Calculated properties

Calculations on ordered Hf0.5Zr0.5Ti2VSi4 [Cmmm] with DFT-PBEsol yield an average distance d_avg from Hf to the 12 nearest atoms of 2.796 Å.